(110)-oriented RuMoWV surface (F-43m), 4.3 Å thin film / r²SCAN+SOC / work function Φ: 4.5 eV
Al3Ga4N5P2 (Cm), neutral N monovacancy (V_N) (site 5 of 5), 28-atom supercell / r²SCAN / mean outward NN displacement Δr around the defect: -0.088 angstrom / maximum displacement of a host atom from its unrelaxed position: 0.378 angstrom
InAl3Ge4O14 (R-3m) / r²SCAN (remark: doubtful) / harmonic average of the effective mass of holes over crystal directions: 1.059 m_e
SnNi5 (R32), neutral Ni monovacancy (V_Ni) (next to 9 Ni and 3 Sn), 24-atom supercell / r²SCAN / density of electronic states g(E) within roughly 0.4 eV on either side of the Fermi level: 1.087 states/eV per atom / spin polarisation in the vicinity of the Fermi level: -48.54 % / maximum site-projected spin moment: 0.551 Bohr magnetons
Rh6ScAs4 (P-6m2), neutral Rh monovacancy (V_Rh) (11-fold site), 33-atom supercell / HISS / density of electronic states g(E) within roughly 0.4 eV on either side of the Fermi level: 0.367 states/eV per atom
monoclinic ZnP2, substitutional Pd impurity at the P site (Pd_P) (site 1 of 4), 1-in-32 replacement / r²SCAN+rVV10 / net spin magnetization integrated over the cell: 1 Bohr magnetons / maximum site-projected spin moment: 0.189 Bohr magnetons
B20 AlPt (P2_13), substitutional Sb impurity at the Pt site (Sb_Pt), 1-in-16 replacement / HSE / density of electronic states g(E) within roughly 0.4 eV on either side of the Fermi level: 0.196 states/eV per atom
(110)-oriented InIrO4 surface (I4_1md), 4.6 Å thin film / r²SCAN / E_vac − E_CBM: 6.3 eV
Ta3CSe3 (R-3), ultrathin sheet, thickness 1 layer / r²SCAN (remark: doubtful: it includes the strain energy of another functional's geometry) / formation energy per atom: -0.8 eV per atom
SrCaMg4Pt2 (Pm) / PET-OMat-S (machine-learned potential) / volume per atom: 24 A^3/atom
CBiO3 (R-3m), sheet, 1 layer / HSE06+D3 / cleavage energy Ecl: 0.3 J/m2
Fr2Sb3 (Fmmm) / r²SCAN / harmonic average of the effective mass of holes over crystal directions: 0.513 m_e
Nb2Au (Fmmm) / GGA-PBEsol / B0: 193 GPa
MoNbTa4C3 (P3m1), neutral Mo monovacancy (V_Mo), supercell size: 36 atoms, reference: pure elements / HSE (remark: doubtful: it includes the strain energy of another functional's geometry) / formation enthalpy: 4.2 eV
ZnCdMgS3 (P6_3mc) / r²SCAN / harmonic average of the effective mass of holes over crystal directions: 0.664 m_e
CuSrBaGe, slab cut parallel to the (11-20) plane, ≈9-Å-thick layer with the outermost Ba substituted by La, indices in the ordered crystal's lattice basis / LDA / density of electronic states g(E) within roughly 0.2 eV on either side of the Fermi level: 0.952 states/eV per atom / maximum site-projected spin moment: 0.000 Bohr magnetons